First-principles data

MS-B86bl run on HfIr3 [Pm-3m] finished: DOS within ~0.2 eV of EF = 0.660 states/eV per atom, Fermi-surface average of vF = 5.124 10⁵ m/s
HISS run on TiTa4 [R-3m] finished: DOS within ~0.2 eV of EF = 0.987 states/eV per atom, G_Hill = 57.55 GPa, Young's modulus E in the Hill approximation = 157.0 GPa, elastic constant C11 = 297.1 GPa, elastic constant C12 = 166.5 GPa, elastic constant C13 = 122.4 GPa
HSE06 run on ordered InP0.2As0.4Sb0.4 [C2/m], +4.5% shear strain between [001] and [010] finished: DOS within ~0.2 eV of EF = 0.373 states/eV per atom, E(ε) − E(0) = 4.156 meV atom⁻¹, tangential stress = 1.218 GPa
r2SCAN run on InSb [P21/m] (remark: doubtful) finished: DOS within ~0.2 eV of EF = 0.399 states/eV per atom, Fermi-surface average of vF = 10.11 10⁵ m/s, direction-averaged Drude plasma frequency = 7.703 eV, ⟨ρλ⟩ (orientational average) = 10.89 10⁻¹⁶ Ω m²
r2SCAN run on Pd5Mg [P-62m], on the lattice of Pd5Zn (remark: doubtful) finished: DOS within ~0.2 eV of EF = 1.091 states/eV per atom
HSE06 run on ordered PdGe0.2Si0.8 [P4/mmm] (remark: doubtful) finished: DOS within ~0.2 eV of EF = 0.288 states/eV per atom
WC run on delafossite PdCoO2 [R-3m] finished: DOS within ~0.2 eV of EF = 0.181 states/eV per atom, Fermi-surface average of vF = 4.699 10⁵ m/s
r2SCAN run on IrGe2 [Pnnm] finished: DOS within ~0.2 eV of EF = 0.390 states/eV per atom
HSE12 run on W2Ru [P4/mmm] finished: DOS within ~0.2 eV of EF = 0.708 states/eV per atom
v2-sregTM run on Ca2NiPtIn4 [Amm2] finished: DOS within ~0.2 eV of EF = 0.421 states/eV per atom
v2-sregTM run on Mn7Pd [Im-3m] finished: DOS within ~0.2 eV of EF = 1.133 states/eV per atom, spin polarization ratio near the Fermi energy = -66.58 %, largest atomic spin magnetic moment = 3.687 Bohr magnetons
AM05 run on NbMo2 [Cmmm] finished: DOS within ~0.2 eV of EF = 0.525 states/eV per atom
r2SCAN+rVV10 run on Pt3GeSi2 [Cm] finished: DOS within ~0.2 eV of EF = 0.359 states/eV per atom
LDA run on LuTe [P-6m2] finished: DOS within ~0.2 eV of EF = 0.986 states/eV per atom, Fermi-surface average of vF = 3.778 10⁵ m/s
SG4 run on InGa2Bi3 [I-4m2], on the lattice of InGa2Sb3 finished: DOS within ~0.2 eV of EF = 0.083 states/eV per atom
WC run on TaGeSi [I4mm] finished: DOS within ~0.2 eV of EF = 0.280 states/eV per atom, Fermi-surface average of vF = 7.693 10⁵ m/s
vdW-DF-C09 run on BaMnAs [P4/nmm] finished: DOS within ~0.2 eV of EF = 0.660 states/eV per atom, spin polarization ratio near the Fermi energy = -39.48 %, largest atomic spin magnetic moment = 2.045 Bohr magnetons
HSE06 run on Mg2IrAl3 [R-3m] finished: DOS within ~0.2 eV of EF = 0.289 states/eV per atom
HSE06 run on CsCl-type RhMn, on the lattice of RhGa finished: DOS within ~0.2 eV of EF = 0.692 states/eV per atom, spin polarization ratio near the Fermi energy = 50.02 %, largest atomic spin magnetic moment = 4.098 Bohr magnetons [experiment: unstrained RhMn (tetragonal CuAu (L1_0) type, P4/mmm): ordered moment 2.3 μB (for Mn, 77 K, neutron diffraction)]
PBEsol run on ZrMoRu [I4mm], on the lattice of ZrTaRu finished: DOS within ~0.2 eV of EF = 1.391 states/eV per atom, Fermi-surface average of vF = 2.649 10⁵ m/s, direction-averaged Drude plasma frequency = 4.319 eV, Drude ħω_p (ab-plane component) = 4.587 eV, Drude plasma energy ħω_p along the c axis = 3.727 eV, ⟨ρλ⟩ (orientational average) = 8.974 10⁻¹⁶ Ω m²
rVV10 run on V3S2 [I4/mmm] finished: DOS within ~0.2 eV of EF = 0.712 states/eV per atom
mBEEF run on Al4NAs3 [Amm2], +0.5% biaxial strain in the (001) plane (remark: doubtful: the average over energy may be far from the value at the Fermi level itself, and can even change the other way) finished: DOS within ~0.2 eV of EF = 0.059 states/eV per atom
r2SCAN+D3(BJ) run on Zr3Se4Te2 [P-3m1] finished: DOS within ~0.2 eV of EF = 0.144 states/eV per atom
HISS run on Ca2LaGaN [P4/mmm] finished: DOS within ~0.2 eV of EF = 0.720 states/eV per atom